First-principles data

| crystal | case | theory | remark | result |
|---|---|---|---|---|
| amorphous Si3N4 | Ga on Si's site | HSE06 hybrid DFT | this method missed its lab check in oxides; a learned potential made the glass; only 2 of 6 sites gave a value | standard deviation of the site distribution of vertical levels for the 0 to -1 transition, referenced to the valence band top 0.43 eV |
| a-Hf–Si–O (16.7 at.% Hf, 16.7 at.% Si and 66.7 at.% O) | Sn_Si | HSE06 hybrid DFT | this method missed its lab check; a learned potential made the glass | standard deviation of the site distribution of vertical levels for the +1 to 0 transition, referenced to the valence band top 0.25 eV; standard deviation of the site distribution of vertical levels for the -1 to 0 transition, referenced to the valence band top 0.52 eV; standard deviation of the site distribution of vertical levels for the -1 to -2 transition, referenced to the valence band top 0.55 eV; standard deviation of the site distribution of vertical levels for the -2 to -1 transition, referenced to the valence band top 0.19 eV |
| a-Si–N–O (40 at.% Si, 40 at.% N and 20 at.% O) | Au_Si | HSE06 hybrid DFT | this method missed its lab check in oxides; a learned potential made the glass | standard deviation of the site distribution of vertical levels for the -1 to -2 transition, referenced to the valence band top 0.87 eV; standard deviation of the site distribution of vertical levels for the -2 to -1 transition, referenced to the valence band top 0.52 eV |
| a-Si–N–O (36.4 at.% Si, 18.2 at.% N and 45.5 at.% O) | W_Si | HSE06 hybrid DFT | this method missed its lab check in oxides; a learned potential made the glass; HSE06 spreads holes too much in silica; often inside a band | standard deviation of the site distribution of vertical levels for the +1 to +2 transition, referenced to the valence band top 0.39 eV |
| amorphous Al2SiO5 | Y on Al's site | HSE06 hybrid DFT | this method missed its lab check; a learned potential made the glass; HSE06 spreads holes too much in silica | standard deviation of the site distribution of vertical levels for the +1 to 0 transition, referenced to the valence band top 0.25 eV |
| a-Zr–O (33.3 at.% Zr and 66.7 at.% O) | Be_Zr | HSE06 hybrid DFT | this method missed its lab check; a learned potential made the glass; only 2 of 6 sites gave a value | standard deviation of the site distribution of vertical levels for the -1 to -2 transition, referenced to the valence band top 0.07 eV |
| a-Al–N (50 at.% Al and 50 at.% N) | Cu_i | HSE06 hybrid DFT | this method missed its lab check in oxides; a learned potential made the glass | standard deviation of the site distribution of vertical levels for the +2 to +1 transition, referenced to the valence band top 0.48 eV; standard deviation of the site distribution of vertical levels for the 0 to +1 transition, referenced to the valence band top 0.65 eV; standard deviation of the site distribution of vertical levels for the -1 to 0 transition, referenced to the valence band top 0.50 eV |
| a-Si–O (33.3 at.% Si and 66.7 at.% O) | Sb_Si | HSE06 hybrid DFT | this method missed its lab check; a learned potential made the glass; HSE06 spreads holes too much in silica | standard deviation of the site distribution of vertical levels for the +1 to 0 transition, referenced to the valence band top 0.28 eV; standard deviation of the site distribution of vertical levels for the 0 to +1 transition, referenced to the valence band top 0.38 eV; standard deviation of the site distribution of vertical levels for the 0 to -1 transition, referenced to the valence band top 0.38 eV; standard deviation of the site distribution of vertical levels for the -1 to 0 transition, referenced to the valence band top 0.64 eV |